Simulation summary

We ran r2SCAN on Fe2CrS4 (Imma) and found that its volume is 17.5 Å³/atom. We ran r2SCAN on tetragonal thorium nickel phosphide (Th2Ni3P4) (P-4m2, tetragonal) and found that its volume is 16.2 Å³/atom.